Simulation summary

one Co atom on free-standing monolayer 1H-MoSe2 with a vacancy of one Mo and three of its Se neighbours (cut from the upper face), where it lands from above, in a periodic sheet of 77 atoms by r2SCAN+rVV10 -> ε<sub>HOMO</sub> relative to E<sub>vac</sub> on the atom's side -5.18 eV, lowest unoccupied level relative to vacuum on the atom side -4.58 eV
N<sub>2</sub> interstitial in amorphous InGaZnO<sub>4</sub>, at the edge of a void, where it stays intact as N<sub>2</sub> at net charge 0, one N attached to In at 2.54 Å and the other with no metal neighbor, electron chemical potential at the CBM, N<sub>2</sub> gas reservoir by hybrid DFT (HSE06) (remark: a learned potential made the glass; not checked against measurements; without dispersion; one site in one model) -> energy required to form the defect in charge state 0 1.60 eV
Ru(0001) with one fcc-bound H atom per top-layer Ru atom, N atom (bonded to 2 H and C, and to Ru of the surface) of intact adsorbed BuNH2, adsorbate coverage of 0.99 per nm² by r2SCAN ΔSCF on r2SCAN+rVV10 geometries (remark: its lab check passed, but had no case like this) -> N 1s binding energy (referenced to the Fermi level, calibrated to one measured line) 399.32 eV
molecular H<sub>2</sub> interstitial defect in amorphous InGaO (In/Ga = 3/1), averaged over sites lining the voids by HSE06 (relaxed in HSE06) + transition-state theory with r2SCAN prefactors (remark: a learned potential made the glass; not checked against measurements) -> lg of the lowest-barrier H<sub>2</sub> → metal–H + hydroxyl rate in s⁻¹, 0 charge state, 100 °C 5.4, lg of the lowest-barrier H<sub>2</sub> → metal–H + hydroxyl rate in s⁻¹, 0 charge state, 250 °C 7.4, lg of the lowest-barrier H<sub>2</sub> → metal–H + hydroxyl rate in s⁻¹, 0 charge state, 400 °C 8.5
chd adsorbed on Si-terminated C54-TiSi2(111), chd: 1,3-cyclohexadiene by optB88-vdW//rev-vdW-DF2 (remark: the same calculation in rev-vdW-DF2 missed its lab check on binding energies) -> harmonic Gibbs free energy of adsorption at 10 Pa and 200 °C 0.54 eV, harmonic Gibbs free energy of adsorption at 10 Pa and 300 °C 0.82 eV, harmonic Gibbs free energy of adsorption at 10 Pa and 400 °C 1.11 eV
a 3-atom Mo cluster on α-cristobalite SiO2(101) with 4.9 Si-CH3 per nm², unreacted with the surface by r2SCAN+rVV10 (remark: this method missed its lab check; rests on an intact structure that is metastable against reacting with the surface) -> energy of the heaped or upright form less the flat-lying form -0.28 eV
vacuum-separated Hf<sub>0.5</sub>Zr<sub>0.5</sub>O<sub>2</sub> (001) slab containing 4 cation planes and constructed from the tetragonal structure (space group P42/nmc), indexed with a = 3.6 Å, b = 3.6 Å, c = 5.2 Å, alternating Hf/Zr layers, no adsorbates by r2SCAN+rVV10 (remark: not checked against measurements; it may have no barrier to the lower form; only metastable) -> avg. cation Bader charge, cation layer no. 1 from surface, avg. of both faces 2.60 e, avg. cation Bader charge, cation layer no. 2 from surface, avg. of both faces 2.66 e
monoclinic HfO2 (P21/c), Co on Hf's site, charge 0, spin 5/2, about C1 symmetry, nucleus: O with 2 Hf at 2.01 to 2.02 Å and 1 Co at 2.06 Å, 2.06 Å from the atom with the most spin by hybrid DFT (HSE06) (remark: a lower, rearranged state exists) -> principal component of A(¹⁷O) with the smallest absolute value -6.16 MHz, intermediate-magnitude principal value of the ¹⁷O hyperfine tensor -7.00 MHz, largest-magnitude principal value of the ¹⁷O hyperfine tensor -19.6 MHz, core-polarization contribution to the ¹⁷O isotropic hyperfine coupling constant 3.63 MHz